DFT results

DFT-r2SCAN run on In₂PbBr₆ [R3, No. 146], Hg incorporated on the In sublattice (HgIn) (site 1 of 2), 1/8 substitution finished: total magnetization of the cell = 1 μ_B, max. atomic spin moment ms = 0.129 μ_B
DFT-r2SCAN run on YRhAuAg [Pmmm, No. 47], Li incorporated on the Ag sublattice (LiAg), 1/8 substitution (remark: doubtful) finished: DOS within ~0.4 eV of EF = 0.219 states/eV per atom
v2-sregTM run on WNi₂ [Immm, No. 71] finished: calculated bandgap = 0.00 eV
DFT-HSE06 run on Hf₂ZrN₂ [R3m, No. 160], (11-20) surface, 6.4 Å thick layer finished: calculated bandgap = 0.00 eV